Computed values

## LiAuS (Fddd)
r2SCAN shifted to the HSE06 gap + spin-orbit coupling results
calculated absorption threshold measured from the band-gap energy: 0.26 eV
direct absorption edge (α = 10 μm⁻¹): 3.05 eV
direct absorption coefficient at 589 nm: 0.87 per μm
photovoltaic efficiency limit of a 0.5 μm film from direct optical transitions: 18.5 %

## AlTi2VO6 (P1)
r2SCAN+U shifted to the HSE06 gap results
calculated absorption threshold measured from the band-gap energy: 0.06 eV
direct absorption edge (α = 10 μm⁻¹): 1.81 eV
direct absorption coefficient at 589 nm: 16 per μm
photovoltaic efficiency limit of a 0.5 μm film from direct optical transitions: 28.3 %

## Na2TmYTe4 (P2/m)
r2SCAN+rVV10 shifted to the HSE06 gap results
remark: 4f levels left out
calculated absorption threshold measured from the band-gap energy: 1.08 eV
direct absorption edge (α = 10 μm⁻¹): 3.01 eV
direct absorption coefficient at 589 nm: 0.019 per μm
photovoltaic efficiency limit of a 0.5 μm film from direct optical transitions: 4.2 %

## RbGa3 (I-4m2)
r2SCAN shifted to the HSE06 gap results
calculated absorption threshold measured from the band-gap energy: 0.22 eV
direct absorption edge (α = 10 μm⁻¹): 0.89 eV
direct absorption coefficient at 589 nm: 52 per μm
photovoltaic efficiency limit of a 0.5 μm film from direct optical transitions: 15.2 %